Computed values

CaBaSi (Pnma) / vdW-DF-cx / total magnetic moment per atom: 0.00 Bohr magnetons per atom
CrSiSe3 (R-3) / r²SCAN+rVV10 / total magnetic moment per atom: 0.00 Bohr magnetons per atom
Ga2La (P6/mmm) / r²SCAN / total magnetic moment per atom: 0.00 Bohr magnetons per atom
GaRu3Ge2 (P-3m1) / r²SCAN / total magnetic moment per atom: 0.00 Bohr magnetons per atom
forsterite (Mg2SiO4) (Pnma) / r²SCAN0 / total magnetic moment per atom: 0.00 Bohr magnetons per atom
BiBa3O (Pm-3m) / r²SCAN / total magnetic moment per atom: 0.00 Bohr magnetons per atom
Mn2CoSn3 (Cmmm) / r²SCAN / total magnetic moment per atom: 1.34 Bohr magnetons per atom
L12 In3Yb / r²SCAN / total magnetic moment per atom: 0.00 Bohr magnetons per atom